Compound & Case & Theory & Remark & Result \\
\hline
a 3-atom Zn cluster on α-cristobalite SiO2(101) with 2.4 OSiMe3 and 2.4 OH per nm² & unreacted with the surface & DFT-PBEsol & the same calculation in r2SCAN+rVV10 missed its lab check; may include a change of the surface itself; an atom lies within the surface; the flat form isn't level & energy change on going from the flat-lying to the heaped or upright form -0.18 eV \\
Ru(PF$_3$)$_5$* → Ru(PF$_3$)$_4$* + PF$_3$* on Ru(0001) with 1.9 PF$_3$/nm² preadsorbed & simulation cell of 1.59 nm² in the surface plane & rev-vdW-DF2 & this method missed its lab check on clean surfaces' barriers; the saddle is mainly another motion than the bond's breaking; further bonds break past the saddle & forward activation barrier from the adsorbed reactant 0.37 eV \\
m-HfO$_2$ & S$_{\mathrm{O}}$-In$_{\mathrm{Hf}}$ complex, charge +1, on the O site with 3 Hf at 2.04 to 2.14 Å, atom: In with 6 O at 2.05 to 2.47 Å and 1 S at 2.42 Å, part of the defect & HSE06 ΔSCF on r2SCAN geometries & such values missed their lab check, which had only other elements & In 3d core-level shift with respect to In_Hf in the -1 charge state 0.82 eV \\